First-principles data

Within r2SCAN+rVV10, C$_8$H$_{11}$BO$_4$ in P$\bar{1}$ is found to have a carbon 2p occupation number per atom of 2.8, an occupied C 2p band center relative to the valence band maximum of -4.99 eV, a hydrogen 1s occupation number per atom of 0.6, an occupied H 1s band center relative to the valence band maximum of -5.75 eV, a boron 2p occupation number per atom of 1.3 and an occupied B 2p band center relative to the valence band maximum of -5.25 eV.
C$_3$H$_5$N$_3$O$_2$ in Pna2$_1$ was studied in r2SCAN+rVV10, where its carbon 2p occupation number per atom equals 2.2, its occupied C 2p band center relative to the valence band maximum equals -6.16 eV, its hydrogen 1s occupation number per atom equals 0.6, its occupied H 1s band center relative to the valence band maximum equals -6.59 eV, its oxygen 2p occupation number per atom equals 4.7 and its occupied O 2p band center relative to the valence band maximum equals -3.60 eV.
Within r2SCAN, RbZn$_4$SbO$_7$ in P6$_3$mc is found to have an antimony 5p occupation number per atom of 1.1, an occupied Sb 5p band center relative to the valence band maximum of -4.84 eV, an oxygen 2p occupation number per atom of 5.3 and an occupied O 2p band center relative to the valence band maximum of -2.55 eV.
BaMg$_2$AgZn in I4mm was studied in r2SCAN, where its barium 5p occupation number per atom equals 6.0, its centroid of the occupied Ba 5p PDOS (E$_F$ = 0) equals -13.91 eV, its silver 4d occupation number per atom equals 9.9, its centroid of the occupied Ag 4d PDOS (E$_F$ = 0) equals -5.17 eV, its zinc 3d occupation number per atom equals 10 and its centroid of the occupied Zn 3d PDOS (E$_F$ = 0) equals -7.35 eV.